Computed values

Calculations on (dimethylamino)dimethyl(3,3,3-trifluoropropyl)silane adsorbed on bare Ru(0001) (1.01 nm² cell) with transition-state theory on r2SCAN+rVV10 yield an Arrhenius desorption activation energy of the intact molecule at 250 °C of 1.62 eV, a log10 of the prefactor of molecular desorption in s⁻¹ at 250 °C of 19.9, a decadic logarithm of the molecular desorption rate constant in s⁻¹ at 150 °C of 0.7, a decadic logarithm of the molecular desorption rate constant in s⁻¹ at 250 °C of 4.4, a decadic logarithm of the molecular desorption rate constant in s⁻¹ at 350 °C of 6.8 and a decadic logarithm of the molecular desorption rate constant in s⁻¹ at 450 °C of 8.6.